Calculations on a Ga atom (bonded to 4 O at 1.79 to 1.87 Å) in glassy Ga2O3 (quenched, defect-free, sample ID 8) with r²SCAN (remark: such values missed their lab check; a learned potential made the glass) yield a quadrupole coupling C_Q of ⁷¹Ga of 25.5 MHz and a field-gradient asymmetry η of 0.74.

With r2SCAN+rVV10//rev-vdW-DF2, we obtain for the reaction Al(CH3CH(CH2)CH3)2(N(CH3)2)* → Al(CH3CH(CH2)CH3)(N(CH3)2)* + CH3CH(CH2)CH3* on Al-terminated D023-ZrAl3(110) (remark: the same calculation in rev-vdW-DF2 missed its lab check; no saddle was found on the path) an energy of the proposed path's top above the adsorbed reactant of 0.07 eV and an energy of the proposed path's top relative to the gas-phase reactant of -2.07 eV.

Calculations on the etch step HF(g) → F (on 1 Zn) + H (on 1 S), with the surface's Zn-S parted (HF splitting its H-F bond, starting over Zn and S) on bare zinc-blende ZnS(110) (A = 1.22 nm² per surface cell) with RPBE//r2SCAN+rVV10 (remark: not checked against measurements; the product is barely a minimum) yield a reaction energy (from the separated reactants to the product) of 0.61 eV.

Calculations on a Ga atom (bonded to 4 O at 1.84 to 1.88 Å) in In-Ga-Zn oxide (amorphous, 1:4:1 metal atomic ratio) (quenched, defect-free, sample ID 4) with r²SCAN (remark: such values missed their lab check; a learned potential made the glass) yield a quadrupole coupling C_Q of ⁷¹Ga of -15.5 MHz and a field-gradient asymmetry η of 0.65.

With transition-state theory on RPBE//r2SCAN+rVV10, we obtain for the etch step (*O)3Si(OH) + HF(g) + H2O(g) → (*O)3SiF + H2O(g) + H2O(g) (HF replacing OH, with H2O as the proton's relay) on α-quartz SiO2(10-10) with 7.6 vicinal silanols per nm² (1.31 nm² cell) (remark: r2SCAN+rVV10 missed its lab check on barriers; the saddle may be that of another motion) a log10 of the rate constant of crossing the barrier in s⁻¹ (from the adsorbed state, 25 °C) of -12.7, a log10 of the rate constant of crossing the barrier in s⁻¹ (from the adsorbed state, 250 °C) of -1.5 and a log10 of the rate constant of crossing the barrier in s⁻¹ (from the adsorbed state, 600 °C) of 4.5.

With HISS, we obtain for C on O's site in hexagonal La2O3 [P-3m1] (net spin 1 μB at charge +1 and 2 μB at charge 0, in a metastable form at charge 0) (remark: one charge is never the lowest (negative U); such values missed their lab check) a vertical photoionization energy (electron release from charge 0) of 2.12 eV.

Calculations on an N atom (bonded to N and O) of intact adsorbed N2O on bare β-Si3N4(0001) (coverage 0.67 per nm²) with r2SCAN on r2SCAN+rVV10 geometries (remark: the surface is metastable, as it has a lower form; less sure, as electrons probably drifted into a level that the hole pulls down) yield a Bader charge of N (with the core hole, counting its charge) of -0.14 e and an adsorbate's gain of Bader electrons with the core hole (which overstates the charge transfer) of 0.73.

Calculations on interstitial O in HfZrO4 [Pc] (net spin 1 μB at charge +1 and 0 μB at charge 0) with DD-r2SCAN (remark: one charge is never the lowest (negative U); such values missed their lab check) yield an emission width at 0 K (electron capture at charge +1) of 0.59 eV.

With r2SCAN-D4//ωB97X-D3(BJ), we obtain for the electron-attachment-induced fragmentation of an isolated Co(SiH3)(CO)4 molecule into isomerized Co(SiH3)(CO)3⁻ and CO (remark: not checked against measurements; the double hybrid and the other functionals disagree) a thermochemical threshold energy at 0 K of -0.61 eV.

With PBEsol on HSE06 geometries, we obtain for C on O's site next to W on Hf's site in monoclinic HfO2 [P21/c] (charge -1, spin 1/2, on the O site with 4 Hf at a mean 2.20 Å, about C1 symmetry, nucleus: Hf with 7 O at 2.04 to 2.27 Å, 3.43 Å from the atom with the most spin) (remark: hardly checked against measurements for such a metal; the isotropic part lacks core polarization) an isotropic ¹⁷⁷Hf hyperfine coupling a of 21.7 MHz and an axial ¹⁷⁷Hf hyperfine coupling b (A∥ = a + 2b) of -0.46 MHz.

With r2SCAN+rVV10, we obtain for a perovskite cell of 8 SrTiO3 units with 7 of its titanium atoms replaced by tin (unstressed P-1 structure, one quasi-random configuration, a ≤ b ≤ c in pseudocubic notation) (remark: this method missed its lab check; omits the quantum motion that keeps real SrTiO3 non-polar) a soft-mode frequency along a of 152 cm-1, a soft-mode frequency along b of 107 cm-1, a soft-mode share of the ionic permittivity along a of 0.13 and a soft-mode share of the ionic permittivity along c of 0.08.

With HSE06, we obtain for Li on Al's site next to Sc on Al's site in wurtzite AlN [P63mc] (charge 0, spin 1, about Cs symmetry, nucleus: Sc with 5 N at 2.02 to 2.88 Å, part of the defect, 4.42 Å from the atom with the most spin) (remark: transition-metal guests' couplings missed their lab check) an isotropic ⁴⁵Sc hyperfine coupling a of 1.42 MHz and an axial ⁴⁵Sc hyperfine coupling b (A∥ = a + 2b) of 1.87 MHz.